Computed values

tetragonal Pd$_9$AuBi$_2$ (P4/mmm)
functional: r²SCAN
mean ε2 over 800–2500 nm (interband only, no Drude term): 60

hexagonal Hf$_2$TaB$_6$ (P6/mmm)
functional: r²SCAN
mean ε2 over 800–2500 nm (interband only, no Drude term): 21

Pt3Au (R-3m)
functional: r²SCAN
mean ε2 over 800–2500 nm (interband only, no Drude term): 53

Zr5Rh2Al4 (Pbam)
functional: r²SCAN
mean ε2 over 800–2500 nm (interband only, no Drude term): 45

tetragonal Fe$_4$Ir$_2$InSi (P-4m2)
functional: r²SCAN
mean ε2 over 800–2500 nm (interband only, no Drude term): 32

tetragonal ordered Ni$_3$Sn$_{0.5}$Si$_{0.5}$ (P4/mmm)
functional: r²SCAN
mean ε2 over 800–2500 nm (interband only, no Drude term): 64

BaIr2GaGe (I4mm)
functional: r²SCAN
mean ε2 over 800–2500 nm (interband only, no Drude term): 13

tetragonal RuAgZn$_2$ (P4/mmm)
functional: r²SCAN
mean ε2 over 800–2500 nm (interband only, no Drude term): 16

monoclinic Ba$_3$Ir$_2$Si$_4$ (C2/m)
functional: r²SCAN
mean ε2 over 800–2500 nm (interband only, no Drude term): 25

tetragonal FeCoRh (I4mm)
functional: r²SCAN
mean ε2 over 800–2500 nm (interband only, no Drude term): 33

SrNb4O6 (P4/mmm)
functional: r²SCAN
mean ε2 over 800–2500 nm (interband only, no Drude term): 16

tetragonal YScTa$_2$Ge$_2$ (P4mm)
functional: r²SCAN
mean ε2 over 800–2500 nm (interband only, no Drude term): 20

rhombohedral FeCo$_4$ (R-3m)
functional: r²SCAN
mean ε2 over 800–2500 nm (interband only, no Drude term): 23

monoclinic Ta$_2$TeSe$_2$ (P2$_1$/m)
functional: r²SCAN
mean ε2 over 800–2500 nm (interband only, no Drude term): 15

tetragonal ordered Ba$_{0.5}$Sr$_{0.5}$FeO$_3$ (P4/mmm)
functional: r2SCAN+U
mean ε2 over 800–2500 nm (interband only, no Drude term): 6.2

AgTa2Te4 (Pm)
functional: r2SCAN+rVV10
mean ε2 over 800–2500 nm (interband only, no Drude term): 12

monoclinic La$_4$Ni$_2$N (C2/m)
functional: r²SCAN
mean ε2 over 800–2500 nm (interband only, no Drude term): 36

rhombohedral RuPt$_2$Sn$_4$ (R-3m)
functional: r²SCAN
mean ε2 over 800–2500 nm (interband only, no Drude term): 29

orthorhombic SrLaPd$_2$ (Amm2)
functional: r²SCAN
mean ε2 over 800–2500 nm (interband only, no Drude term): 19

tetragonal Sc$_2$Ir$_5$B$_2$P (P4/mbm)
functional: r²SCAN
mean ε2 over 800–2500 nm (interband only, no Drude term): 22

Sr2Ru2CP2 (C2/m)
functional: r²SCAN
mean ε2 over 800–2500 nm (interband only, no Drude term): 16

tetragonal Hf$_3$TcRu$_2$ (P4/mmm)
functional: r²SCAN
mean ε2 over 800–2500 nm (interband only, no Drude term): 12

tetragonal BaPdSnGe$_2$ (I4mm)
functional: r²SCAN
mean ε2 over 800–2500 nm (interband only, no Drude term): 24

hexagonal Y$_3$NiGa$_3$Sn$_2$ (P-62m)
functional: r²SCAN
mean ε2 over 800–2500 nm (interband only, no Drude term): 23